Simulation summary

PBEsol predicts that ordered Hg₀.₂Zn₀.₈S [No. 160] (+0.5% [11̄00] uniaxial strain) has a cell volume per atom of 20.4 Å^3/atom.
SCAN predicts that InGaAl₂S₆ [No. 164] has a cell volume per atom of 19.7 Å^3/atom.
vdW-DF-cx predicts that In₂AuAlSb₄ [No. 115] has a cell volume per atom of 32.6 Å^3/atom.
MACE-MPA-0 (machine-learned potential) predicts that Ba₂MnSnO₆ [No. 164] (+0.5% [0001] uniaxial strain) has a cell volume per atom of 15.8 Å^3/atom.
PET-OMat-S (machine-learned potential) predicts that Co3Au3Sn2 [R-3m] (remark: doubtful: it relaxed to a cell whose proportions differ from the given one's by over 8%) has a cell volume per atom of 17.7 Å^3/atom.
PBEsol gives GdScFe4 [F-43m] a cell volume per atom of 14.2 Å^3/atom.
rev-vdW-DF2 gives GaBP₂ [No. 160] a cell volume per atom of 16.1 Å^3/atom.
SevenNet-l3i5 (machine-learned potential) predicts that Ba₃Si₆N₄O₉ [No. 143] ((0001) biaxial strain, ε = -1.5%) has a cell volume per atom of 14.3 Å^3/atom.